1. A15 Mo3Ge, Nb substituting for Mo (Nb_{Mo}), 1 of 24 replaced: r²SCAN+SOC near-Fermi-level density of states (DOS, window half-width ≈ 0.4 eV) 0.477 states/eV per atom
2. RuO2 (P42/mnm), Ag substituting for Ru, 1 in 8: r2SCAN near-Fermi-level density of states (DOS, window half-width ≈ 0.4 eV) 0.520 states/eV per atom